Calculated properties

Crystal & Symmetry & System & Theory & VBM depth below vacuum [eV] \\
\hline
orthorhombic TiLu2O5(001) surface & Pnma & outermost layer O, subsurface Lu, from the bulk band edges & HSE06 & 7.04 \\
Ag2CdGeS4 & I-42m & (101) surface, ending in half a plane of Cd over S, from the bulk band edges & r²SCAN & 5.67 \\
trigonal FeLaN2(01-12) surface & P3121 & outermost layer N, subsurface N and FeN, from the bulk band edges & r²SCAN & 4.19 \\
GaMoO4 & I41md & (100) surface, ending in O over GaMoO2, from the bulk band edges & r2SCAN+U & 6.93 \\
La3NbO7 & Pnma & (110) surface, ending in half a plane of O over O, O, 2 O, 2 O, 2 La, La2Nb2, 2 La, 2 O, 2 O, O, O, 2 O and O, from the bulk band edges & HSE06 & 6.82 \\
tetragonal Sr5As2OS(001) surface & P4/mmm & outermost layer Sr, subsurface As, from the bulk band edges & r2SCAN+rVV10 & 3.22 \\
monoclinic BaSiP2O8(11-2) surface & C2/m & outermost layer O, subsurface O and 2 O, from the bulk band edges & r²SCAN & 8.02 \\
vacancy-ordered double perovskite Cs2TeCl6(111) surface & - & outermost layer CsCl3, subsurface Te, from the bulk band edges & HSE06 & 6.46 \\
stannite SnMgCu2S4(102) surface & - & outermost layer SnMgCu2S4, subsurface SnMgCu2S4, from the bulk band edges & HSE06 & 6.07 \\
weberite-type TaLa3O7(110) surface & - & outermost layer half a layer of O, subsurface 3 O, from the bulk band edges & HSE06 & 7.07 \\
triclinic RhAgF6(010) surface & P-1 & outermost layer F, subsurface 2 F, from the bulk band edges & r²SCAN & 8.10 \\
rhombohedral Sc7CBr12(4-3-11) surface & R3 & outermost layer Br (out of ScBr), subsurface Br, ScBr (out of Sc2Br), Br, Sc (out of ScBr), Sc (out of Sc2Br), Br, Br, ScBr, C, Br, Sc (out of ScBr) and Br, from the bulk band edges & r2SCAN+rVV10 & 3.75 \\